Calculated properties

the aqueous cleavage of the Si-O bond of Si(OH)-O at a corner of the cage Si4O6, whose other corners bear H (a cluster model of SiO2) by HF with H3O⁺, 3 further explicit waters, etchant at 1 mol/L, its parts already together, associative path; ωB97M-V/SMD//B3LYP-D4 (remark: this method missed its lab check); ΔG‡(25 °C, largest rise from reactants or any earlier minimum) 48.6 kJ/mol; log10 of the Eyring rate constant per bond (s⁻¹) at 25 °C and 1 M preassociated etchant 4.3
cubic Dy2O3, boron at an interstitial site (B_i); r2SCAN (remark: this charge state isn't settled); r_min(B–O), charge state q = +3 1.38 angstrom; r_min(B–O), charge state q = +2 1.37 angstrom
amorphous In-Ga-Zn oxide (In:Ga:Zn = 3:1:2), Zn atom (bonded to 4 O at 1.92 to 2.02 Å), defect-free, quenched sample 3; LAK on r²SCAN geometries (remark: such values missed their lab check; a learned potential made the glass); C_Q(⁶⁷Zn) 19.9 MHz
gaseous Rh(HCOO)(PF3)2; ωB97X-D3(BJ); net dipole moment 0.22 D
clean (111) facet of Cu, reaction Ru(dmbd)(CO)3 → Ru(dmbd)(CO)2* + CO* (Ru(dmbd)(CO)3 = tricarbonyl(2,3-dimethylbutadiene)ruthenium) at a full inhibitor layer of butanethiol (bound by BuSH → C4H9S* + ½ H2; 6.1 per nm²), less one molecule per cell,, 1.48 nm² cell; rev-vdW-DF2//r²SCAN+rVV10 (remark: not checked against measurements; the inhibitors move aside, over an unknown barrier); E(adsorbed products) − E(separated reactants) 1.11 eV
non-crystalline Al2O3 carrying 7.2 OH per nm² of surface, surface O atom (bonded to H and 2 Al; donating an H bond to O; 2.5 Å below the adsorbate-free surface's top heavy atom) beside intact adsorbed SiH2, coverage 0.90 per nm²; r²SCAN on r²SCAN+rVV10 geometries (remark: one small patch, and a learned potential made the glass; the surface is metastable, as it has a lower form; at best metastable, as a reacted form is lower; a bond of the surface opens); net Bader charge of the oxygen atom in the ground state -1.59 e; Bader atomic charge q(O) in the core-hole final state, hole charge counted -0.94 e
Cl substituting for Si at the coincidence interface of tetragonal MoSi2(110) with Ti(0001), one solute atom per 0.71 nm², matched at 4:9 surface cells, rotated by 0.1°, Ti strained by 2.8% and 2.5%; r2SCAN (remark: not checked against measurements; an idealized interface, with no sites tried inside the Ti; a lower structure may exist; a lower, rearranged form isn't counted); E_seg,min (from a substitutional site in bulk MoSi2, negative if bound) -2.11 eV
neutral N atom interacting with a neutral Sc atom in vacuum, lowest electronic state found, spin-unrestricted; scalar-relativistic CCSD(T) (remark: the basis may hold a barely bound electron too tightly; unlike r2SCAN's); net number of unpaired spins at a separation of 0.5 Å 2
amorphous SiO2 with 2.1 OSiMe3 and 2.1 OH per nm², recoil ejection of CH3 from the surface, kick along the outward normal to the group CH3 as a whole, which has 1 C-Si bond to the surface and whose C lies 0.92 Å below the highest atom, 1.45 nm² cell at 0 K, one trajectory after a recoil of 4.962 eV; r²SCAN molecular dynamics (remark: a learned potential made the glass); largest slab-atom displacement at the moment the ejected CH3 comes clear 0.68 angstrom
cubic Ge (Fd-3m), coherent (111) twin boundary, under 3% tensile strain along the plane's normal, counting the work against that constant stress; PBEsol on r²SCAN geometries (remark: not checked against measurements); planar fault energy 30.0 mJ/m²
monoclinic hafnium zirconium oxide (HfZrO4) (Pc), substitutional aluminum on the zirconium site (AlZr), polar orthorhombic phase, Hf and Zr in alternate (001) planes, charge +1, spin 1, about C1 symmetry, nucleus: Zr with 7 O at 2.00 to 2.51 Å, 2.51 Å from the atom with the most spin; PBEsol on HSE06 geometries (remark: a lower, rearranged state exists; the isotropic part is numerically unsure by about 3 MHz; the isotropic part lacks core polarization); ⁹¹Zr Fermi contact term A_iso 3.02 MHz
alpha-O2Te, carbon at an interstitial site (C_i), in the growth that favours it most, with chemical potentials relative to the elements of -0.92 eV for C; r²SCAN with HSE06 band edges (remark: a lower state may be missing; not checked against measurements); defect formation energy of the +4 charge state for EF at the valence band edge -5.12 eV; defect formation energy of the +3 charge state for EF at the valence band edge -3.00 eV; defect formation energy of the +2 charge state for EF at the valence band edge -1.14 eV; defect formation energy of the +1 charge state for EF at the valence band edge 2.08 eV; defect formation energy of the 0 charge state for EF at the valence band edge 4.16 eV; defect formation energy of the -1 charge state for EF at the valence band edge 7.24 eV